DFT results

[r2SCAN] V9Re4 in R-3m, rhombohedral: DOS within ~0.4 eV of E_F = 1.066 states/eV per atom
[PBEsol+DMFT] Hf3V2O10 in R-3m: largest lasting magnetic moment of any d shell in the paramagnetic regime = 1.032 μB, largest instantaneous d-shell magnetic moment = 1.555 μB
[HSE06] PtSi2O4 in P21/c, monoclinic, ε_[100] = -3%, uniaxial: calculated bandgap = 2.09 eV
[PBEsol+DMFT] IrRh2Fe3Co2 in Fmmm: largest lasting magnetic moment of any d shell in the paramagnetic regime = 2.107 μB, largest instantaneous d-shell magnetic moment = 2.546 μB
[WC] CoRu2Cu in P4/mmm, tetragonal (remark: doubtful): magnetic moment = 0.15 μB per atom
[HSE06] LiNbO3-type ZnSnO3 in R3c, rhombohedral, +1.5% (11-20) biaxial strain: calculated bandgap = 2.95 eV; vs experiment: unstrained ZnSnO3 (R3c): band gap 3.4 eV
[AM05] CdMg2ZnTe4 in Pmm2, orthorhombic: m_e* = 0.13 m_0
[MACE-MPA-0 (machine-learned potential)] YLuSc2O6 in P-3m1, trigonal (remark: without LO-TO splitting): maximum zone-center phonon frequency (no LO-TO splitting) = 656 cm-1
[PBEsol] BaCa2MgSnSiO8 in P3, trigonal: calculated E_g (direct) = 3.280 eV
[PBEsol] Mo3Ir4Co in Cmm2, orthorhombic: Debye temperature Θ_D from the average sound velocity = 412.3 K
[LDA (VWN)] BeO in P42/mnm, tetragonal: directional harmonic mean hole mass ⟨1/m_h*⟩⁻¹ = 1.190 m_0
[LDA] CuInSn2O6 in R3, rhombohedral, ε_[0001] = -4.5%, uniaxial: DOS within ~0.2 eV of E_F = 0.735 states/eV per atom